Computed values

According to PBEsol, CsLiTeBr$_{5}$Cl (space group P1, no. 1) has a mean interatomic distance between bromine and its 2 nearest neighbouring atoms of 2.713 Å.